compound & symmetry & theory & electrons per atom (filled shells, Au 5d) & band centre from the Fermi level (filled shells, Au 5d) [eV] & electrons per atom (filled shells, Sn 5s) & band centre from the Fermi level (filled shells, Sn 5s) [eV] & electrons per atom (filled shells, Sn 5p) & band centre from the Fermi level (filled shells, Sn 5p) [eV] \\
\hline
La2Ir3AuSn4 & P-4m2 & r²SCAN & 9.6 & -5.23 & 1.4 & -7.97 & 2.7 & -3.36 \\